Simulation summary

| formula | symmetry | functional | permittivity at 633 nm (ε1) | permittivity at 633 nm (ε2) |
|---|---|---|---|---|
| MgPd3Sb | P2/m | r²SCAN | -5.4 | 18 |
| Pd4Cu2Ag3 | C2/m | r²SCAN | -7.8 | 16 |
| CdPt2LiH | P4/mmm, No. 123 | r²SCAN | -0.15 | 14 |
| Hf5N4 | I4/m, No. 87 | r²SCAN | -0.80 | 26 |
| Ca2Au3Ga4Sb | P-4m2 | r²SCAN | -6.4 | 19 |
| PdIrZr4 | P4/mcc, No. 124 | r²SCAN | -5.8 | 24 |
| NiAuGe2 | P-3m1 | r²SCAN | -9.1 | 22 |
| AlZnSc2 | Fm-3m, No. 225 | r²SCAN | -1.8 | 26 |
| CuIBr | P21/c | r2SCAN+U+rVV10 | -0.75 | 1.6 |
| ZnZrMg2 | P4mm, No. 99 | r²SCAN | 1.9 | 26 |
| Ag2SnAsTe4 | P2/m | r2SCAN+rVV10 | -2.8 | 44 |
| In5PdCa | P4/mmm, No. 123 | r²SCAN | -20 | 24 |
| AuInSb2 | P2/m | r2SCAN+rVV10 | -22 | 29 |
| RuSc2P | Amm2, No. 38 | r²SCAN | 2.2 | 25 |
| La2Sc3 | R-3m | r²SCAN | -9.6 | 22 |
| AlPtNiZr | F-43m, No. 216 | r²SCAN | 9.7 | 14 |